Relaxed structures from a DFT study of an In vacancy near the interface of HfO2 on In-terminated InAs(001)

They can include metastable forms and reference structures, such as a clean host or a free molecule. Learned potentials proposed many of the starting structures, and made any amorphous part.

A periodic cell (As40H2Hf42In47O95, charge -3), relaxed in r2SCAN:
226
Lattice="12.2171 0 0 0 12.2171 0 -0.5656 0.4822 28.2393" pbc="T T T"
In 5.715 9.522 0.003
O 0.557 0.751 0.124
In 12.095 2.783 0.372
In 5.84 3.095 0.427
In 3.334 6.001 0.388
In 9.314 11.903 0.448
In 8.645 6.865 0.451
As 4.309 1.303 1.64
As 10.716 8.036 1.561
As 1.363 4.672 1.652
As 7.349 4.852 1.729
As 7.356 10.772 1.767
As 10.295 1.665 1.862
As 4.464 7.92 1.868
As 0.73 10.043 2.117
In 12.136 0.129 3.053
In 3.009 3.072 3.09
In 11.962 6.279 3.108
In 9.041 9.235 3.221
In 5.923 0.186 3.293
In 8.812 3.295 3.321
In 5.911 6.328 3.382
In 2.851 9.298 3.448
As 1.38 1.659 4.71
As 4.346 4.694 4.794
As 10.511 4.728 4.769
As 10.521 10.866 4.759
As 7.425 1.665 4.898
As 1.319 7.622 4.86
As 7.505 7.806 4.876
As 4.454 10.836 4.898
In 12.052 3.158 6.247
In 2.844 0.141 6.302
In 5.87 3.21 6.346
In 9.006 6.232 6.34
In 12.009 9.268 6.251
In 9.001 12.313 6.33
In 2.829 6.151 6.386
In 5.95 9.294 6.4
As 10.538 1.646 7.847
As 1.354 10.77 7.836
As 4.325 1.688 7.894
As 1.27 4.681 7.939
As 7.419 4.745 7.879
As 4.384 7.733 7.883
As 10.517 7.769 7.888
As 7.49 10.813 7.952
In 9.009 3.217 9.309
In -0.178 12.282 9.342
In 5.903 6.263 9.438
In 2.881 9.273 9.407
In 5.875 12.358 9.358
In 2.826 3.203 9.452
In 12.021 6.289 9.46
In 9.007 9.237 9.465
As 7.458 1.698 10.797
As 1.269 1.631 10.914
As 4.428 10.787 10.948
As 4.31 4.807 10.994
As 10.416 4.78 10.951
As 1.341 7.82 11.041
As 7.42 7.758 11.037
As 10.651 10.693 10.967
In 8.947 12.244 12.179
In 5.997 3.293 12.308
In 11.927 3.18 12.377
In 2.843 12.331 12.37
In 2.808 6.322 12.634
In 8.928 6.255 12.602
In 5.969 9.345 12.596
In -0.017 9.352 12.751
As 4.502 1.667 13.678
As 10.219 1.679 13.737
As 1.243 4.582 14.019
As 7.747 10.782 13.953
As 7.337 4.681 14.139
As 10.58 7.65 14.174
As 4.297 7.959 14.182
As 1.515 11.063 14.246
In 6.03 12.36 15.12
In 3.096 3.169 15.245
In 11.825 0.444 15.328
In 8.53 2.722 15.513
In 11.528 5.541 15.523
In 5.6 6.105 15.499
In 9.448 9.398 15.78
In 3.233 9.743 15.952
O 10.07 4.146 16.139
O 3.912 4.924 16.066
O 11.076 10.811 16.052
O 5.162 10.83 16.224
O 6.693 1.706 16.454
O 2.71 1.72 16.621
O -0.146 2.028 16.795
H 8.169 9.338 16.938
O 9.431 1.711 17.203
O 1.562 9.276 17.318
O 10.876 8.378 17.55
O 11.787 5.387 17.693
O 5.614 6.36 17.651
O 8.425 6.558 17.661
Hf 10.707 3.247 17.848
O 4.12 9.091 17.813
Hf -0.26 10.145 17.758
Hf 1.447 1.721 18.046
Hf 3.858 5.321 18.078
Hf 5.681 10.396 18.185
Hf 5.843 1.843 18.293
O 4.7 3.39 18.29
O 0.771 11.969 18.3
Hf 10.234 6.74 18.505
O 7.532 11.42 18.536
O 4.901 12.318 18.491
O 2.274 3.946 18.551
O 10.12 10.907 18.622
O 2.279 6.567 18.687
Hf 9.085 0.513 18.827
Hf 7.071 6.822 19.015
O 6.894 8.907 19.025
Hf 2.57 8.701 19.098
O 0.105 3.121 19.221
O 9.751 4.623 19.157
O 7.56 2.048 19.283
Hf 0.761 5.192 19.463
O 2.606 1.339 19.682
O 10.03 2.151 19.657
O 0.451 9.622 19.688
Hf 8.634 9.98 19.751
O 2.877 10.624 19.757
O 9.027 7.807 19.853
O 4.364 5.147 20.045
O 11.753 6.898 19.968
O 7.229 5.082 20.063
O 4.326 7.929 20.149
Hf 3.471 3.25 20.244
O 5.314 10.491 20.231
Hf 8.47 3.53 20.346
O 5.048 1.929 20.418
Hf 1.199 11.511 20.446
Hf 4.218 12.163 20.469
O 11.729 12.561 20.602
O 9.011 11.871 20.747
O 2.143 4.934 20.989
Hf 11.523 2.415 21.14
O 1.829 7.873 21.122
Hf -0.07 8.44 21.309
O 10.221 9.555 21.267
O -0.289 4.59 21.419
Hf 3.473 6.543 21.427
O 6.874 7.305 21.438
Hf 5.625 8.93 21.465
O 7.673 9.781 21.681
O 1.213 2.55 21.849
O 2.629 12.206 21.827
O 5.779 12.375 21.904
O 6.96 3.304 22.028
O 9.73 3.295 21.993
O 8.871 5.854 22.042
Hf 8.865 7.963 22.018
Hf 10.553 11.547 22.14
O 0.387 10.471 22.162
O 3.723 2.948 22.277
Hf 6.904 5.311 22.363
O 4.999 5.626 22.519
Hf 5.487 1.98 22.613
O 10.841 7.431 22.645
O 11.133 1.214 22.722
O 4.23 8.091 22.712
Hf 1.415 4.493 22.894
Hf 10.551 5.121 22.859
O 5.584 10.118 23.187
Hf 7.13 11.451 23.22
Hf 2.297 1.482 23.276
O 2.742 5.893 23.321
O 9.005 12.303 23.406
O 0.11 5.664 23.892
O 8.56 8.052 23.948
O 4.064 1.043 24.105
O 6.659 1.088 24.093
Hf 9.858 1.94 24.103
O 10.855 10.696 24.112
O 11.087 3.542 24.176
O 0.956 0.452 24.286
O 1.878 3.211 24.331
O 6.828 5.32 24.36
Hf 0.737 10.667 24.381
Hf 4.561 6.094 24.467
Hf 4.306 9.254 24.533
O 0.323 8.615 24.586
O 9.823 5.765 24.705
O 2.761 10.563 24.655
Hf 10.541 7.843 24.833
O 8.357 3.026 24.898
O 5.782 7.792 25.001
O 7.704 10.556 24.972
O 3.237 7.622 25.169
O 4.149 4.445 25.391
O 10.679 0.934 25.587
Hf 11.598 4.836 25.782
Hf 7.455 8.594 25.755
Hf 9.566 11.22 25.764
Hf 1.358 7.379 25.857
Hf 6.916 1.846 25.976
Hf 8.234 4.847 25.953
O 9.595 9.105 26.018
O 5.079 10.398 26.024
Hf 3.823 12.199 26.048
Hf 2.55 3.637 26.325
O 1.459 5.397 26.252
O 11.549 6.863 26.259
O 2.407 1.467 26.429
O 0.53 11.153 26.37
Hf 0.349 1.029 26.501
O 8.184 0.562 26.611
O 0.332 3.182 26.618
O 8.059 6.74 26.614
O 5.247 1.118 26.736
O 6.871 3.629 27.011
O 10.019 4.359 26.963
H 3.993 6.618 27.372
O 1.614 8.312 27.52
O 10.004 11.187 27.641
O 6.886 8.855 27.667
O 3.29 11.142 27.727
O 3.356 4.168 28.036
In 1.403 10.339 28.143

A periodic cell (As40H2Hf42In47O95, charge -2, net moment 1 μB), relaxed in r2SCAN:
226
Lattice="12.2171 0 0 0 12.2171 0 -0.5656 0.4822 28.2393" pbc="T T T"
O 0.691 0.656 0.166
In 3.41 5.972 0.232
In 5.9 3.209 0.388
In 8.762 6.968 0.385
In 9.297 11.903 0.42
In 0.109 2.673 0.5
As 4.411 1.392 1.605
As 1.455 4.689 1.649
As 7.448 4.952 1.714
As 10.316 1.668 1.802
As 4.423 7.899 1.808
As 10.827 8.067 1.757
As 7.362 10.767 1.764
As 0.635 9.978 1.985
In 12.001 0.064 3.11
In 3.063 3.081 3.099
In 12.067 6.196 3.194
In 5.932 0.187 3.284
In 8.845 3.299 3.287
In 5.91 6.356 3.348
In 9.01 9.281 3.289
In 2.77 9.201 3.408
As 1.383 1.612 4.646
As 4.382 4.709 4.792
As 10.517 4.707 4.78
As 4.393 10.811 4.811
As 10.499 10.852 4.84
As 7.444 1.677 4.871
As 1.322 7.608 4.931
As 7.492 7.801 4.88
In 12.077 3.12 6.229
In 2.845 0.126 6.28
In 5.893 3.211 6.343
In 9.006 6.228 6.345
In 12.015 9.263 6.318
In 8.984 0.141 6.37
In 2.879 6.142 6.419
In 5.915 9.316 6.362
As 1.369 10.781 7.85
As 4.327 1.682 7.866
As 10.556 1.657 7.861
As 1.279 4.666 7.92
As 7.426 4.745 7.883
As 4.4 7.753 7.893
As 10.504 7.757 7.902
As 7.465 10.815 7.931
In 9.017 3.225 9.323
In 2.832 3.192 9.444
In 5.913 6.269 9.445
In 2.885 9.275 9.426
In -0.174 12.282 9.361
In 5.866 12.362 9.357
In 12.025 6.273 9.46
In 8.988 9.244 9.464
As 7.455 1.7 10.791
As 1.274 1.636 10.918
As 4.309 4.808 10.983
As 10.42 4.783 10.96
As 1.337 7.815 11.036
As 7.417 7.764 11.044
As 10.638 10.695 10.964
As 4.428 10.794 10.955
In 8.938 12.248 12.186
In 5.993 3.295 12.305
In 11.927 3.179 12.386
In 2.841 12.334 12.38
In 2.805 6.32 12.633
In 8.927 6.261 12.611
In 5.966 9.351 12.608
In -0.026 9.348 12.751
As 4.5 1.671 13.68
As 10.212 1.684 13.741
As 1.242 4.584 14.021
As 7.743 10.786 13.96
As 7.33 4.684 14.137
As 10.577 7.653 14.179
As 4.29 7.96 14.181
As 1.502 11.064 14.245
In 6.025 12.365 15.126
In 3.095 3.172 15.248
In 11.815 0.449 15.335
In 8.523 2.729 15.519
In 11.527 5.542 15.527
In 5.59 6.105 15.502
In 9.446 9.395 15.792
In 3.223 9.744 15.954
O 10.064 4.152 16.143
O 3.902 4.927 16.073
O 11.068 10.816 16.057
O 5.15 10.834 16.225
O 6.685 1.714 16.46
O 2.701 1.728 16.625
O -0.156 2.034 16.802
H 8.155 9.346 16.937
O 9.42 1.719 17.212
O 1.553 9.282 17.322
O 10.864 8.387 17.552
O 11.781 5.392 17.698
O 5.604 6.362 17.653
O 8.42 6.563 17.659
O 4.11 9.095 17.817
Hf -0.268 10.152 17.763
Hf 10.698 3.255 17.856
Hf 1.439 1.736 18.049
Hf 3.85 5.321 18.088
Hf 5.672 10.4 18.185
Hf 5.835 1.851 18.299
O 4.687 3.394 18.299
O 0.761 11.978 18.303
Hf 10.228 6.744 18.505
O 7.524 11.425 18.541
O 4.893 12.324 18.496
O 2.262 3.948 18.566
O 10.112 10.918 18.632
O 2.269 6.568 18.699
Hf 9.074 0.522 18.835
Hf 7.063 6.826 19.011
O 6.885 8.911 19.024
Hf 2.56 8.705 19.102
O 0.093 3.133 19.233
O 9.744 4.632 19.166
O 7.549 2.054 19.294
Hf 0.753 5.203 19.473
O 2.587 1.333 19.689
O 10.02 2.159 19.668
O 0.442 9.63 19.691
Hf 8.626 9.986 19.75
O 2.868 10.626 19.762
O 9.019 7.811 19.853
O 11.745 6.905 19.97
O 4.348 5.147 20.057
O 7.217 5.085 20.063
O 4.312 7.929 20.155
O 5.303 10.493 20.231
Hf 3.451 3.255 20.26
O 5.029 1.935 20.427
Hf 8.466 3.536 20.354
Hf 1.191 11.528 20.433
Hf 4.208 12.165 20.47
O 11.714 0.355 20.608
O 8.992 11.876 20.761
O 2.132 4.942 21.01
Hf 11.516 2.423 21.149
O 1.816 7.88 21.134
Hf -0.083 8.447 21.313
O 10.211 9.56 21.276
O -0.292 4.601 21.443
Hf 3.456 6.552 21.439
O 6.86 7.307 21.433
Hf 5.615 8.935 21.464
O 7.663 9.781 21.677
O 2.619 12.209 21.833
O 1.211 2.559 21.853
O 5.773 12.376 21.898
O 6.949 3.308 22.025
O 9.728 3.299 22.006
O 8.855 5.848 22.044
Hf 8.854 7.96 22.01
Hf 10.547 11.561 22.139
O 0.38 10.487 22.156
O 3.713 2.951 22.297
Hf 6.881 5.317 22.341
O 4.975 5.629 22.523
Hf 5.481 1.984 22.609
O 10.824 7.416 22.635
O 11.142 1.223 22.739
O 4.217 8.106 22.712
Hf 1.401 4.498 22.914
Hf 10.541 5.132 22.868
O 5.592 10.12 23.197
Hf 7.136 11.456 23.192
Hf 2.291 1.48 23.276
O 2.723 5.902 23.355
O 9.008 12.32 23.419
O 0.111 5.684 23.936
O 8.552 8.066 23.943
O 4.052 1.029 24.114
O 6.651 1.09 24.084
Hf 9.862 1.947 24.12
O 10.857 10.709 24.106
O 11.089 3.555 24.194
O 0.97 0.442 24.311
O 1.854 3.204 24.348
O 6.792 5.335 24.347
Hf 0.737 10.653 24.344
Hf 4.586 6.072 24.482
O 0.307 8.598 24.516
Hf 4.308 9.24 24.531
O 9.8 5.775 24.694
O 2.758 10.542 24.665
Hf 10.526 7.834 24.827
O 8.345 3.036 24.893
O 5.793 7.794 24.998
O 7.714 10.576 24.957
O 3.268 7.6 25.182
O 4.152 4.407 25.383
O 10.69 0.939 25.605
Hf 1.348 7.293 25.708
Hf 7.451 8.63 25.724
Hf 11.55 4.813 25.827
Hf 9.575 11.226 25.752
Hf 8.218 4.868 25.939
Hf 6.906 1.846 25.96
O 9.599 9.114 26.012
O 5.087 10.378 26.037
Hf 3.824 12.184 26.038
O 11.541 6.855 26.249
Hf 2.559 3.608 26.315
O 1.46 5.361 26.277
O 0.497 11.111 26.345
O 2.415 1.458 26.433
Hf 0.365 0.988 26.505
O 8.187 0.574 26.594
O 8.074 6.775 26.6
O 5.255 1.083 26.732
O 0.305 3.151 26.67
O 9.948 4.399 26.94
O 6.84 3.641 26.991
H 4.227 6.61 27.364
O 1.635 8.201 27.404
O 10.001 11.183 27.641
O 6.952 8.914 27.669
O 3.256 11.11 27.717
O 3.368 4.213 28.024
In 1.4 10.209 28.035
In 5.153 9.996 28.23

A periodic cell (As40H2Hf42In47O95, charge -1), relaxed in r2SCAN:
226
Lattice="12.2171 0 0 0 12.2171 0 -0.5656 0.4822 28.2393" pbc="T T T"
O 0.619 0.669 0.376
In 12.028 2.864 0.413
In 5.948 3.343 0.37
In 8.868 7.049 0.37
In 9.159 11.884 0.383
As 4.479 1.498 1.544
As 1.425 4.711 1.512
As 10.151 1.676 1.728
As 7.541 5.053 1.708
As 4.384 7.791 1.652
As 0.537 9.733 1.739
As 7.309 10.742 1.788
As 10.861 8.056 1.967
In 12.157 0.095 2.478
In 3 3.111 3.005
In -0.045 6.071 3.233
In 5.88 0.206 3.26
In 8.806 3.301 3.311
In 5.893 6.364 3.305
In 2.699 9.032 3.304
In 9.006 9.421 3.406
As 1.331 1.533 4.441
As 4.355 4.712 4.727
As 4.308 10.745 4.676
As 10.649 11.018 4.69
As 10.493 4.699 4.774
As 7.471 7.813 4.843
As 7.405 1.667 4.864
As 1.288 7.59 4.961
In 12.064 3.036 6.129
In 2.781 12.311 6.154
In 9.021 0.126 6.293
In 5.844 3.211 6.315
In 8.975 6.235 6.337
In 5.865 9.325 6.306
In 11.951 9.324 6.258
In 2.893 6.13 6.412
As 4.269 1.647 7.787
As 10.544 1.652 7.83
As 1.255 4.623 7.845
As 1.346 10.786 7.807
As 7.391 4.74 7.855
As 4.388 7.766 7.877
As 10.488 7.775 7.862
As 7.451 10.821 7.854
In 9.001 3.228 9.295
In -0.185 12.284 9.339
In 5.847 12.363 9.298
In 2.805 3.172 9.4
In 5.898 6.274 9.434
In 12.012 6.255 9.402
In 2.861 9.291 9.403
In 8.956 9.252 9.429
As 7.429 1.701 10.759
As 1.256 1.637 10.909
As 10.405 4.788 10.938
As 10.609 10.702 10.94
As 4.417 10.807 10.932
As 4.283 4.797 10.951
As 1.314 7.81 11
As 7.402 7.772 11.032
In 8.924 12.268 12.175
In 5.971 3.293 12.291
In 11.911 3.187 12.38
In 2.829 12.34 12.377
In 2.788 6.325 12.61
In 8.914 6.269 12.606
In 5.945 9.357 12.598
In -0.049 9.343 12.727
As 4.471 1.692 13.693
As 10.2 1.693 13.754
As 1.22 4.603 14.022
As 7.712 10.816 13.953
As 7.307 4.686 14.136
As 10.558 7.666 14.189
As 4.273 7.96 14.182
As 1.487 11.059 14.241
In 5.999 12.393 15.143
In 3.074 3.207 15.267
In 11.808 0.456 15.351
In 8.516 2.747 15.54
In 5.559 6.101 15.521
In 11.514 5.557 15.552
In 9.414 9.449 15.757
In 3.214 9.745 15.971
O 3.881 4.939 16.145
O 11.051 10.833 16.092
O 10.056 4.165 16.177
O 5.141 10.849 16.244
O 6.663 1.737 16.49
O 2.698 1.776 16.664
O -0.174 2.035 16.836
H 8.174 9.364 16.957
O 9.394 1.736 17.255
O 1.549 9.294 17.351
O 10.865 8.398 17.598
O 11.776 5.401 17.741
O 5.609 6.368 17.683
O 8.43 6.569 17.693
O 4.108 9.11 17.845
Hf -0.28 10.152 17.791
Hf 10.686 3.268 17.889
Hf 1.429 1.754 18.08
Hf 3.866 5.341 18.161
Hf 5.676 10.414 18.195
Hf 5.83 1.873 18.328
O 0.76 11.989 18.326
O 4.69 3.423 18.377
Hf 10.239 6.759 18.541
O 4.9 12.341 18.523
O 2.267 3.967 18.65
O 7.529 11.43 18.581
O 2.261 6.577 18.735
O 10.117 10.942 18.689
Hf 9.069 0.536 18.876
Hf 7.069 6.838 19.03
O 6.886 8.918 19.049
Hf 2.555 8.714 19.127
O 9.731 4.641 19.214
O 7.533 2.064 19.346
O 0.084 3.146 19.262
Hf 0.755 5.229 19.514
O 2.571 1.32 19.72
O 10.008 2.172 19.708
O 0.442 9.64 19.726
Hf 8.631 9.99 19.779
O 2.871 10.628 19.797
O 9.015 7.812 19.894
O 11.753 6.92 20.014
O 7.201 5.104 20.113
O 4.349 5.167 20.157
O 4.312 7.911 20.178
O 5.309 10.507 20.242
Hf 3.436 3.272 20.323
Hf 8.455 3.55 20.398
Hf 1.193 11.555 20.429
O 4.996 1.945 20.483
Hf 4.205 12.172 20.492
O 11.697 0.369 20.627
O 8.971 11.88 20.83
O 2.136 5.006 21.095
Hf 11.509 2.426 21.171
O 1.815 7.898 21.18
O 10.218 9.561 21.327
Hf -0.078 8.475 21.377
O -0.284 4.589 21.489
Hf 3.455 6.617 21.526
O 6.837 7.315 21.475
Hf 5.616 8.968 21.474
O 7.675 9.773 21.697
O 1.235 2.562 21.854
O 2.622 12.211 21.864
O 5.779 12.385 21.919
O 9.726 3.3 22.04
Hf 8.843 7.948 22.033
O 6.904 3.335 22.065
O 8.803 5.825 22.116
O 0.382 10.537 22.17
Hf 10.567 11.569 22.167
O 3.696 2.995 22.366
Hf 6.818 5.338 22.354
Hf 5.457 1.99 22.644
O 10.805 7.365 22.625
O 4.925 5.716 22.694
O 4.156 8.245 22.691
O 11.187 1.23 22.782
Hf 1.403 4.458 22.932
Hf 10.52 5.131 22.881
O 5.654 10.143 23.226
Hf 7.182 11.481 23.173
Hf 2.277 1.454 23.302
O 2.623 5.983 23.547
O 9.058 12.339 23.498
O 0.136 5.703 23.937
O 8.607 8.056 23.977
O 6.666 1.116 24.084
O 10.888 10.686 24.133
O 4.031 1.023 24.158
Hf 9.932 1.935 24.195
O 11.156 3.562 24.197
O 0.371 8.557 24.304
O 0.997 0.434 24.398
O 1.838 3.173 24.387
O 6.813 5.322 24.411
Hf 0.766 10.656 24.353
Hf 4.366 9.248 24.54
O 9.841 5.747 24.735
Hf 4.691 6.015 24.694
O 2.786 10.528 24.709
Hf 10.588 7.848 24.821
O 8.417 3.043 24.939
O 7.767 10.571 24.947
O 5.881 7.819 24.973
Hf 1.458 7.062 25.224
O 3.407 7.6 25.215
O 4.2 4.249 25.392
O 10.75 0.927 25.689
Hf 7.52 8.648 25.723
Hf 11.61 4.797 25.831
Hf 9.609 11.224 25.766
Hf 6.896 1.865 25.956
Hf 8.262 4.877 25.957
O 9.672 9.113 26.041
O 11.666 6.849 26.149
O 5.124 10.398 26.07
Hf 3.826 12.142 26.07
O 1.51 5.272 26.219
Hf 2.585 3.507 26.331
O 0.466 11.047 26.366
O 8.183 0.579 26.548
O 2.391 1.394 26.546
O 8.145 6.782 26.628
Hf 0.366 0.922 26.685
O 5.259 1.075 26.733
O 0.29 3.076 26.723
O 6.876 3.669 26.997
O 10.04 4.405 27.023
H 4.476 6.436 27.129
O 1.718 7.974 27.085
O 7.034 8.951 27.678
O 3.207 11.024 27.715
O 9.968 11.21 27.679
In 1.452 9.873 27.839
O 3.369 4.287 28.007
In 2.893 6.451 28.145
In 5.168 9.967 28.23

A periodic cell (As40H2Hf42In47O95, charge -1), relaxed in r2SCAN:
226
Lattice="12.2171 0 0 0 12.2171 0 -0.5656 0.4822 28.2393" pbc="T T T"
O 0.788 0.698 -0.003
In 11.862 2.692 0.187
In 8.685 7.13 0.341
In 2.86 6.065 0.455
In 8.982 11.932 0.621
In 2.729 0.03 0.903
As 10.679 8.906 0.935
As 4.469 1.88 1.635
As 1.09 4.536 1.669
As 7.487 5.014 1.656
As 4.403 7.808 1.684
As 1.054 10.476 1.807
As 7.042 10.772 1.82
As 10.354 1.517 1.916
In 8.979 9.373 3.071
In 2.858 3.165 3.226
In 8.79 3.231 3.184
In 5.704 0.287 3.296
In 5.912 6.362 3.293
In 2.802 9.268 3.259
In 12.09 12.198 3.366
In 0.027 5.868 3.604
As 1.305 1.693 4.823
As 7.344 1.712 4.828
As 4.316 4.798 4.776
As 7.512 7.866 4.766
As 4.331 10.818 4.835
As 10.335 4.647 4.864
As 1.304 7.742 4.879
As 10.371 10.837 4.854
In 2.806 0.136 6.343
In 5.819 3.26 6.327
In 11.915 9.299 6.346
In 5.952 9.364 6.32
In 8.887 0.175 6.358
In 11.991 3.164 6.385
In 2.845 6.239 6.428
In 8.897 6.302 6.369
As 4.306 1.708 7.878
As 10.455 1.654 7.903
As 1.256 4.752 7.944
As 7.352 4.777 7.884
As 4.399 7.826 7.87
As 10.456 7.76 7.923
As 1.305 10.788 7.867
As 7.433 10.843 7.954
In 8.95 3.265 9.349
In 5.833 0.172 9.386
In 2.802 3.226 9.448
In 2.864 9.306 9.434
In 11.988 12.294 9.391
In 5.857 6.306 9.457
In 11.989 6.309 9.512
In 8.958 9.27 9.488
As 7.419 1.724 10.818
As 1.246 1.659 10.91
As 4.28 4.829 10.994
As 10.387 4.795 10.98
As 1.327 7.842 11.05
As 10.605 10.705 10.994
As 4.403 10.815 10.971
As 7.385 7.782 11.052
In 8.9 12.263 12.211
In 5.959 3.316 12.331
In 11.907 3.188 12.402
In 2.818 12.363 12.389
In 8.896 6.28 12.629
In 5.95 9.372 12.632
In 2.782 6.333 12.653
In -0.028 9.371 12.771
As 4.478 1.687 13.703
As 10.206 1.683 13.752
As 1.248 4.58 14.033
As 7.73 10.791 13.99
As 7.3 4.709 14.159
As 10.585 7.65 14.168
As 4.282 7.957 14.199
As 1.515 11.065 14.253
In 6.007 12.371 15.145
In 11.818 0.427 15.326
In 3.103 3.193 15.294
In 8.523 2.766 15.514
In 11.55 5.558 15.536
In 5.558 6.108 15.555
In 9.488 9.367 15.816
In 3.228 9.717 15.985
O 11.122 10.772 16.044
O 10.1 4.156 16.138
O 3.893 4.928 16.164
O 5.126 10.838 16.247
O 6.67 1.718 16.475
O 2.755 1.736 16.669
O -0.13 1.979 16.811
H 8.176 9.307 16.924
O 9.425 1.745 17.178
O 1.588 9.23 17.35
O 10.901 8.347 17.545
O 11.816 5.365 17.717
O 5.628 6.344 17.706
O 8.451 6.537 17.672
Hf 10.734 3.239 17.844
O 4.138 9.064 17.849
Hf -0.227 10.116 17.766
Hf 1.466 1.681 18.066
Hf 3.907 5.284 18.196
Hf 5.678 10.388 18.194
Hf 5.839 1.831 18.316
O 0.821 11.92 18.29
O 4.716 3.378 18.362
Hf 10.262 6.718 18.512
O 7.534 11.417 18.474
O 4.904 12.304 18.546
O 10.124 10.882 18.561
O 2.303 3.918 18.668
O 2.306 6.535 18.75
Hf 9.087 0.504 18.767
Hf 7.104 6.831 19.027
O 6.925 8.908 18.975
Hf 2.602 8.66 19.145
O 0.132 3.08 19.21
O 9.768 4.603 19.173
O 7.565 2.029 19.294
Hf 0.787 5.186 19.495
O 10.053 2.128 19.645
O 2.584 1.238 19.726
O 0.47 9.619 19.715
Hf 8.646 9.978 19.705
O 9.041 7.794 19.849
O 2.915 10.58 19.822
O 11.768 6.892 19.984
O 7.243 5.061 20.078
O 4.371 5.082 20.194
O 4.349 7.885 20.203
Hf 8.499 3.491 20.342
O 5.366 10.476 20.267
Hf 3.411 3.21 20.373
Hf 1.238 11.508 20.434
O 5.012 1.914 20.5
Hf 4.253 12.137 20.519
O 11.738 12.554 20.536
O 9.017 11.846 20.643
Hf 11.608 2.374 21.109
O 2.138 4.982 21.09
O 1.823 7.859 21.171
O 10.234 9.559 21.238
Hf -0.07 8.437 21.341
O -0.256 4.532 21.367
O 6.881 7.321 21.406
Hf 3.47 6.552 21.542
Hf 5.621 8.948 21.53
O 7.693 9.791 21.692
O 1.363 2.561 21.783
O 2.664 12.164 21.893
O 9.79 3.211 21.984
O 6.992 3.291 22.04
O 8.848 5.822 22.047
Hf 8.863 7.97 21.986
O 5.804 12.372 21.977
Hf 10.535 11.564 22.051
O 0.368 10.512 22.187
Hf 6.887 5.313 22.274
O 3.772 2.953 22.416
O 10.786 7.369 22.57
Hf 5.548 1.98 22.678
O 5.049 5.787 22.655
O 4.098 8.238 22.702
O 11.411 1.149 22.766
Hf 10.603 5.156 22.752
Hf 1.44 4.479 22.967
O 8.989 12.511 23.128
Hf 2.36 1.442 23.278
O 5.635 10.106 23.292
Hf 7.186 11.448 23.251
O 2.791 5.837 23.468
O 0.128 5.756 23.791
Hf 9.933 1.996 23.916
O 8.577 8.081 23.934
O 11.247 3.578 24.04
O 10.672 10.759 23.997
O 4.109 1.056 24.17
O 6.71 1.088 24.194
O 1.83 3.103 24.397
O 6.892 5.273 24.35
O 0.045 8.555 24.412
Hf 0.536 10.55 24.371
O 9.858 5.689 24.639
Hf 4.238 9.12 24.557
O 1.412 12.429 24.582
Hf 4.773 5.942 24.681
O 2.273 9.58 24.774
O 8.508 3.037 24.891
O 5.887 7.846 24.871
Hf 10.473 7.754 24.864
O 7.876 10.668 24.999
O 3.531 7.364 25.446
O 10.694 1.096 25.527
O 4.263 4.173 25.474
Hf 1.458 7.45 25.575
Hf 11.657 4.854 25.694
Hf 7.497 8.7 25.654
Hf 8.323 4.928 25.877
O 4.803 10.539 25.948
Hf 9.851 11.189 25.929
Hf 7.197 1.841 26.018
O 1.47 5.388 26.013
O 9.681 9.154 26.062
Hf 4.022 12.477 26.15
O 11.599 6.825 26.209
O -0.242 11.197 26.19
Hf 0.38 1.031 26.298
Hf 2.53 3.698 26.337
O 8.225 6.867 26.519
O 2.491 1.606 26.632
O 0.304 3.188 26.626
H 5.54 6.069 26.723
O 8.45 0.522 26.763
O 5.499 1.248 26.833
O 7.054 3.67 26.948
O 10.086 4.367 26.956
O 1.62 7.96 27.377
O 6.762 8.963 27.524
In 5.38 4.673 27.895
O 3.453 11.573 27.895
O 3.258 4.727 27.972
In 4.974 10.028 28.144
O 9.647 10.818 28.122
